DFT results

Crystal	Case	Method	Remark	Change in work function on coating [eV]
bare RuO2(110)	ordered monolayer of the phosphonic acid C12H27O3P (R-PO(OH)2 → RPO3H* + H*, R = dodecyl, H* on a surface anion), 5.1 molecules per nm², 2 per cell	BEEF-vdW on rev-vdW-DF2 geometries	this kind of calculation missed its lab check; r2SCAN+rVV10's magnetism here may be an artefact; such changes were mostly too negative; not every molecule is bonded to the surface; protons moved, so the layer isn't quite the equation's product; without spin, though the layer may be magnetic	-0.61
bare Al(111) substrate	ordered monolayer of the sulfonic acid C8H18O3S (R-SO3H → RSO3* + ½ H2, R = octyl), molecules packed at 3.63 per nm², 1 to a cell	r²SCAN+rVV10 on rev-vdW-DF2 geometries	this kind of calculation missed its lab check; such changes were mostly too negative; a thicker slab binds a little more weakly	-0.91